Computed values

Si₀.₅Ge₀.₅(100)(2×1) with one H on each dimer atom and 3.3 HCl per nm² adsorbed onto it, surface area of 1.23 nm² per cell
functional: r2SCAN+rVV10
remark: a rebuilt layer, which a real surface needn't reach; from a provisional projection; one random arrangement of the alloy
mean ICOHP prior to modification of the retained back-bonds to Ge and Si neighbours, for surface Si later bound to 1 newly introduced H: -5.39 eV
mean back-bond ICOHP after the modification step for surface silicon bearing 1 added H (intact bonds to germanium and silicon only): -5.54 eV